Calculated properties

crystal, space group, case, method, remark, surface energy [J/m2]
CaAg4P2, P42/mnm, "(001) surface, 6.1 Å film", GGA-PBEsol, -, 1.0
Au1 In2 Ni2, P4/mbm, "(100) slab, 10.3 Å slab", r²SCAN+rVV10, -, 1.7
Au1 Bi6 Pd1, R-3, "(11-20) slab, 10.5 Å slab", GGA-PBEsol, -, 0.6
H1 O1 S1 Y1, P21/m, "(010) slab, 7.7 Å slab", GGA-PBEsol, -, 0.8
Li4SSe, P4/mmm, "(101) surface, 10.0 Å film", vdW-DF2, doubtful: it includes the strain energy of another functional's geometry, 0.4
ZrV4Ru5, P4/mmm, "(110) surface, 6.3 Å film", HSE06, doubtful: it includes the strain energy of another functional's geometry, 2.6
Ga2 Ni1 Sc1, Cmcm, "(010) slab, 14.2 Å slab", GGA-PBEsol, -, 1.5
Mo3 Nb2 Ta1, Amm2, "(010) slab, 8.0 Å slab", GGA-PBEsol, -, 3.3